HfAuZn4 [P6/mmm] | r²SCAN | ρ_calc 11.19 g cm⁻³ | mean NN distance 2.618 Å | unit-cell parameter a 4.300 Å | lattice constant c 5.902 Å | ⟨d_NN⟩ (Hf site, 14-fold coordination) 2.901 Å
Al4CO4 (aluminum tetraoxycarbide) [Cmc2_1], biaxial ε_∥ = +0.5%, (001) plane | r²SCAN | longest C bond length in the first coordination shell 1.959 Å | perpendicular strain ε_⊥ along the (001) normal -0.429 %
Hf3Mo [Immm] | HSE | electronic density of states near the Fermi level (within about 0.2 eV) 0.657 states/eV per atom | average electron speed at the Fermi level 4.579 10⁵ m/s | G_H 66.08 GPa | VRH Young's modulus 169.0 GPa | Voigt-Reuss-Hill Poisson ratio ν_VRH 0.278 | polycrystalline longitudinal sound velocity 4.115 km s⁻¹
OsP4 (osmium tetraphosphide) [C222_1], same cell size and shape as FeP4 | HSE | minimum optical phonon frequency ω_min at the Γ point (imaginary modes negative) 144.6 cm^-1